First-principles data

Q: What does r2SCAN give for trigonal Mg2Ta2V2O9 [P-3c1]?
A: The heat of formation is -2.9 eV per atom.

Q: What does Boltzmann equation in r2SCAN give for K3Na2AlGe2S8 [P1] (temperature: 300)?
A: The average lattice thermal conductivity at 300 K (r2SCAN) is 0.50 W m-1 K-1, the κ_lat along the lowest-conductivity axis (T = 300 K, BTE, r²SCAN) is 0.38 W m-1 K-1, the ratio of κL in the most conductive direction to that in the least conductive at 300 K (Boltzmann transport, r²SCAN) is 1.69, the r2SCAN Boltzmann-equation mean phonon linewidth relative to frequency at 300 K is 7.52 % and the r2SCAN BTE coherent share of κ_lat at 300 K is 49.20 %.

Q: What does r2SCAN, with independent particles give for hexagonal WRuB4 [P-6m2]?
A: The 248 nm k value of the film is 2.29 and the film refractive index at 248 nm is 2.65.

Q: What does r2SCAN+rVV10 give for InGa2Se3S [Cc]?
A: The average volume per atom is 26 Å3/atom.

Q: What does Boltzmann equation in r2SCAN+rVV10 give for rhombohedral CaMgP2Se6 [R3]?
A: The r2SCAN BTE coherent share of κ_lat at 300 K is 3.00 %, the lattice thermal conductivity anisotropy κ_max/κ_min at 300 K (dispersion-corrected r2SCAN) is 4.8, the κ_lat along the lowest-conductivity axis (T = 300 K, BTE, r²SCAN) is 0.89 W m-1 K-1, the mean relative phonon linewidth at 300 K (dispersion-corrected r2SCAN) is 1.7 % and the orientation-averaged phonon thermal conductivity at 300 K from r²SCAN Boltzmann transport calculations is 3.16 W m-1 K-1.

Task: estimate the r2SCAN+rVV10 result for the (110) surface plane of triclinic Cs3(P2O2F10)(PF6) [P-1].
Answer: surface energy 0.2 J/m²

Task: estimate the r2SCAN+rVV10 result for Os2TaIn [Fm-3m].
Answer: mass per unit volume 17.52 g/cc, cohesive energy 7.20 eV per atom and DOS(EF) 0.033 per eV per atom

Task: estimate the r2SCAN result for the (101) surface plane of orthorhombic vanadium monoxide (VO) [Pmmn].
Answer: surface energy 1.4 J/m²

Q: What does HSE06 give for rhombohedral ordered PbHf0.5Ti0.5O3 [R3m]?
A: The heat of formation is -2.5 eV per atom.

Task: estimate the PBE0 result for orthorhombic Lu4HfO8 [Cmc2_1].
Answer: heat of formation -3.7 eV per atom

Task: estimate the r2SCAN result for rhombohedral In6GaSnO12 [R-3].
Answer: compression modulus 163 GPa

Q: What does r2SCAN give for the (110) surface plane of tetragonal AuHgCd2 [I4/mmm]?
A: The work function Φ is 4.0 eV.

Q: What does HSE06 give for monoclinic YSbO4 [C2/c]?
A: The calculated smallest direct band-gap energy Eg,dir is 4.06 eV.

Task: estimate the r2SCAN+rVV10 result for the (301) surface plane of tetragonal KLiMgSiS4 [I-4].
Answer: surface energy 0.6 J/m²

Q: What does r2SCAN give for monoclinic Zr5Mo [C2/m]?
A: The heat of formation is 0.0 eV per atom.

Task: estimate the DD-r2SCANH with spin-orbit coupling result for tetragonal zirconium germanate (ZrGeO4) [I4_1/amd].
Answer: DD-r²SCANH Eg(min. direct) − Eg(fundamental) 0.00 eV